Simulation summary

crystal; space group; system; method; ²⁷Al nuclear quadrupole coupling constant (NQCC) [MHz]; spin density integrated over the atom's Voronoi cell [electrons]
wurtzite AlN; P63mc; Si on N's site, charge +1, spin 1, about Cs symmetry, nucleus: Al with 3 N at 1.84 to 1.87 Å and 1 Si at 2.31 Å, 2.31 Å from the atom with the most spin, mean of 2 alike; DD-PBE0 on HSE06 geometries; 9.32; 0.126
alpha-Al2O3; R-3c; Fe on Al's site, charge -2, spin 3/2, about C3 symmetry, nucleus: Al with 6 O at 1.83 to 1.99 Å, 3.38 Å from the atom with the most spin, mean of 3 alike; PBEsol on HSE06 geometries; -6.90; 0.001